the gas-phase abstraction Ga(CH3)3 + CF3 → Ga(CH2)(CH3)2 + CHF3 / ωB97X-D3(BJ) / charge on Ga in the first product from Hirshfeld population analysis 0.49 e / C-H distance (new bond, second product) 1.10 Å / C-H Mayer BO (bond formed, product 2) 0.99 / Hirshfeld charge of the carbon atom in the second product 0.21 e